Calculated properties

* In4Pd5Pt4 (space group P-1), point defect Zn_In, site fraction 1/8: DFT-r2SCAN DOS near E_F (about ±0.4 eV) 0.385 states/eV per atom
* PtRhGe2 (space group Pmn21), (010) surface plane, film 5.5 angstroms in thickness: DFT-HSE06 DOS near E_F (about ±0.2 eV) 0.428 states/eV per atom
* SnIn3Au2Pd (space group P-1): DFT-PBEsol cell volume per atom 22 Å3/atom
* CrMoNbTa (space group F-43m): DFT-r2SCAN DOS near E_F (about ±0.2 eV) 0.780 states/eV per atom, average band velocity magnitude at E_F 5.891 10⁵ m/s
* PtNi5CoFe (space group Immm): DFT-PBEsol formation energy referenced to the Fm-3m phases of FeCoPt6 and FeCoNi6 -6.214 meV/atom, ν_VRH 0.292, longitudinal sound velocity v_l (polycrystalline) 5.878 km s⁻¹, isotropic aggregate V_S 3.185 km s⁻¹, elastic Debye temperature θ_D 472.6 K
* cesium strontium trifluoride (space group R-3c), point defect K_Cs, site fraction 1/6: DFT-r2SCAN lattice parameter along the a axis 6.706 Å, unit-cell edge length c 16.25 Å, average distance from the dopant site to its 3 nearest neighbors 2.689 Å, relative change in mean atomic volume -1.623 %
* kagome-staircase nickel orthovanadate, point defect F_O (site 2 of 3), site fraction 1/16: vdW-DF-C09 total magnetization of the cell 11 Bohr magnetons, largest local spin magnetic moment μ_spin 1.458 Bohr magnetons
* ZnYMg (space group P31m): DFT-PBEsol DOS near E_F (about ±0.4 eV) 0.741 states/eV per atom
* InGa7P2As6 (space group Cmm2), neutral As-on-Ga antisite (site 1 of 5), 32-atom cell: DFT-HSE06 computed gap between the highest occupied and lowest unoccupied levels 0.154 eV
* Al3Ga4Sb7 (space group P1), point defect Zn_Al (site 1 of 2), site fraction 1/6: DFT-r2SCAN (remark: doubtful) energy of substitution 0.5 eV
* Sn4S6SeTe (space group Cm), neutral Se-on-S antisite (site 1 of 4), 24-atom cell, from the pure elements: DFT-HSE06 formation energy E_f 0.0 eV
* YHf5N6 (space group C2/m): r2SCAN+SOC computed band gap 0.0 eV
* D019 AlLa3, (0001) surface plane, film 10.7 angstroms in thickness: WC E_vac − E_F 2.5 eV
* Pd3AuSn (space group C2/c), (001) surface, 9.2 Å film: DFT-HSE06 (remark: doubtful: it includes the strain energy of another functional's geometry) specific surface energy 1.1 J m-2
* Y5SnSe4 (space group I4/m): DFT-r2SCAN cell volume per atom 25 Å3/atom
* cesium tetrafluoroaurate(III) (space group C2/m), point defect Pt_Au (site 2 of 2), site fraction 1/4: DFT (LDA) total magnetization of the cell 1 Bohr magnetons, largest local spin magnetic moment μ_spin 0.646 Bohr magnetons
* cinnabar (mercury(II) sulfide), point defect W_Hg, site fraction 1/12: r2SCAN+rVV10 lattice parameter along the a axis 4.018 Å, average distance from the dopant site to its 2 nearest neighbors 2.413 Å, relative change in mean atomic volume -3.674 %
* WNb2Si3C6 (space group P3m1), point defect Ge_C (site 1 of 6), site fraction 1/24: r2SCAN+SOC DOS near E_F (about ±0.4 eV) 0.258 states/eV per atom
* TiCoNiCu, (110) film, about 8 Å thick: DFT-r2SCAN (remark: doubtful: the cells may be in different spin or electronic states, so their differences needn't come from the stated change) E_vac − E_F 4.5 eV
* Au4PdSr (space group P-6m2), point defect Hf_Sr, site fraction 1/6: DFT-PBEsol DOS near E_F (about ±0.4 eV) 0.381 states/eV per atom
* HfCuScS4 (space group Imma), point defect Cl_S (next to 1 Cu, 1 Hf and 2 Sc), site fraction 1/16: DFT-PBEsol energy of substitution -0.2 eV
* PtSn2NbS8 (space group P2/m), isolated sheet, number of layers: 2: r2SCAN+D3(BJ)+SOC (remark: doubtful) E_vac − E_F 5.7 eV
* SrCaAu3Ag (space group C2): DFT-PBEsol cell volume per atom 23 Å3/atom
* Ga3InMgBa (space group P3m1): DFT-r2SCAN E_form -0.4 eV/atom